hybrid DFT (HSE06) run on In3Se4 in C2/m finished: computed minimum vertical gap between the valence and conduction bands = 1.23 eV, computed electronic band gap Eg with SOC included = 1.09 eV; vs lab value: In3Se4 (phase not stated): optical gap = 0.55 eV (approximate, self-doped n-type)
hybrid DFT (HSE06) run on BaZn4Sc2O8 in P2/m finished: computed minimum vertical gap between the valence and conduction bands = 3.93 eV
hybrid DFT (HSE06) run on LuTaO4 in P2/c finished: computed minimum vertical gap between the valence and conduction bands = 6.16 eV, volumetric mass density = 9.39 g/cm³, energy relative to the most stable decomposition products = -60 meV per atom; vs lab value: LuTaO4 (phase not stated): density = 9.75 g/cm³
hybrid DFT (HSE06) run on PKU-5 (Al4B6O15) finished: computed minimum vertical gap between the valence and conduction bands = 7.94 eV
r2SCAN+U run on Mg2Cr2VO2(PO4)3 in P1 finished: computed minimum vertical gap between the valence and conduction bands = 1.63 eV
hybrid DFT (HSE06) run on Li3LuAt6 in C2 finished: computed minimum vertical gap between the valence and conduction bands = 3.50 eV
DFT (r2SCAN) run on HgZn3Sb8 in P21 finished: computed minimum vertical gap between the valence and conduction bands = 0.65 eV
hybrid DFT (HSE06) run on Hg2CdZnSeS3 in P1 finished: computed minimum vertical gap between the valence and conduction bands = 1.26 eV
hybrid DFT (HSE06) run on tetragonal rutile SnO2 finished: computed minimum vertical gap between the valence and conduction bands = 2.84 eV, computed electronic band gap Eg with SOC included = 2.85 eV; vs lab value: band gap = 3.7 eV (rutile, 0 K), band gap = 3.5 eV (rutile)
hybrid DFT (HSE06) run on InGaSe2 in R3m finished: computed minimum vertical gap between the valence and conduction bands = 1.27 eV, computed electronic band gap Eg with SOC included = 1.23 eV
hybrid DFT (HSE06) run on WAs2Te2 in P3m1 finished: computed minimum vertical gap between the valence and conduction bands = 1.37 eV
HSE06+D3 run on NdBiOS2 in P4/nmm (remark: 4f levels left out) finished: computed minimum vertical gap between the valence and conduction bands = 1.11 eV